Computed values

GGA-PBEsol predicts that KGeTe2 [P-42_1c, #114] has a theoretical smallest direct gap of 0.70 eV. r2SCAN+rVV10 predicts that BaMg2Ga2N4 [P4/m, #83] has a shear modulus of 79 GPa and a Young's modulus of 198 GPa. DD-r2SCANH with spin-orbit coupling predicts that CaAl2As2 [P63/mmc] has a theoretical band gap of 0.96 eV. HSE gives NaLiS [Pnma, #62] a theoretical smallest direct gap of 4.35 eV. r2SCAN+rVV10 gives Tl15Sr16AuBr32Cl16 [Cm] a K0 of 23 GPa. r2SCAN+rVV10 predicts that TeSeO4 [Ima2, #46] has an EST(h⁺) of 0.48 eV and a depth of the in-gap state of the self-trapped hole of 1.36 eV. r²SCAN gives LiMnPt2 [I4/mmm, #139] a magnetic moment of 0.00 Bohr magnetons per atom. r²SCAN gives Hf5Ge2N4 [P-6m2, #187] a volumetric mass density of 12.09 g/cc, a cohesive energy of 6.76 eV/atom and a density of states at the Fermi level of 0.288 per eV per atom. r2SCAN+rVV10 gives the (100) surface plane of alpha-stannous sulfide a surface energy per unit area of 0.27 J m-2. r²SCAN predicts that Th3Te [P4/nmm] has a magnetic moment of 0.00 Bohr magnetons per atom. r²SCAN gives EuAg3MgIr3(SO4)8 [C2/m, #12] a volumetric mass density of 5.07 g/cc, a decomposition energy (negative if stable) of 25 meV per atom and a cohesive energy of 4.46 eV/atom. r2SCAN+rVV10 predicts that the (10-3) surface plane of CdBe4Te5 [C2, #5] has a surface energy per unit area of 0.50 J m-2. r²SCAN gives the (001) surface plane of Pa4N5Te3 [P4/nmm, #129] a WF of 6.04 eV. r²SCAN gives Sc4Ir3Hg2 [I4/mmm, #139] a magnetic moment of 0.00 Bohr magnetons per atom. the study of a defect (r2SCAN, against HSE06's band edges) predicts that an oxygen vacancy defect (Vac_O) in calcite-type indium(III) borate has a defect formation energy E_f (EF at midgap, most favorable chemical potentials) of 1.68 eV. r²SCAN gives Cu3Mo2O9 [Pnma, #62] a theoretical band gap of 1.21 eV.